Computed values

compound; case; method; remark; result
clean Rh(111); "Mo atom (in Cl3MoO; bonded to O and 3 Cl, and to 3 Rh of the surface) of the adsorbed product of the step MoOCl4 → MoOCl3* + Cl*, coverage 1.01 per nm²"; RPBE ΔSCF on r2SCAN+rVV10 geometries; "not checked against measurements; the product may have lower forms; less sure for a transition metal in a compound"; work-function-corrected Mo 3d5/2 binding-energy shift (φ of the adsorbate-free surface added) relative to Mo coordinated by O and 4 Cl in the free MoOCl4 molecule -5.41 eV
fluorinated wurtzite ZnO(10-10), with 11.9 F per nm²; Mo atom (bonded to 6 F, and to O of the surface) of intact adsorbed MoF6, coverage 0.75 per nm²; r2SCAN ΔSCF on r2SCAN+rVV10 geometries; "not checked against measurements; the surface is metastable, as it has a lower form; partly dissociated, with a bond stretched by over 18%; at best metastable, as a reacted form is lower; a bond of the surface opens; less sure, as electrons probably drifted into a level that the hole pulls down; less sure for a transition metal in a compound"; "ΔBE(Mo 3d5/2) vs. gas-phase MoF6 (reference Mo bonded to 6 F) -2.57 eV; core-hole screening part of the Mo 3d5/2 CLS relative to Mo coordinated to 6 F in an isolated MoF6 molecule -1.95 eV"
Si(100)-(2×1), with one H on each dimer atom; "Mo atom (in Cl4HMo; bonded to H and 4 Cl) of reacted MoOCl4 (split into Cl4Mo (on H) and O (on Si)), coverage 0.85 per nm²"; HSE06 ΔSCF on r2SCAN+rVV10 geometries; "not checked against measurements; other products may be lower; less sure, as electrons probably drifted into a level that the hole pulls down; about the mean of a spin-split line; less sure for a transition metal in a compound"; Mo 3d5/2 XPS chemical shift with respect to Mo bound to O and 4 Cl in gas-phase MoOCl4 -4.88 eV